According to vdW-DF-C09, a neutral W vacancy in TaWS2Se2 (P-6m2) (24-atom cell, from the pure elements) (remark: doubtful: it includes the strain energy of another functional's geometry) has a defect formation energy of 6.07 eV.
According to r2SCAN, a neutral vacancy on the oxygen sublattice (next to 2 Ga, 1 In and 1 Zn) in orthorhombic InGaZnO4 (Imma) (relative to the pure elements, supercell of 28 atoms) has a defect formation energy of 4.66 eV.
At the PBE+D3(BJ) level, a neutral O vacancy (5-fold site) in Li2CdSiO4 (C2/m) (under -2.4% of biaxial strain in the (001) plane (on the ordered crystal's own axes), 24-atom cell, from the pure elements) shows a defect formation energy of 5.34 eV.
According to PET-OMat-S (machine-learned potential), a neutral vacancy on the silicon sublattice (site 2 of 4) in monoclinic GeSi2N4 (Pm) (relative to the pure elements, supercell of 42 atoms) has a defect formation energy of 11.05 eV.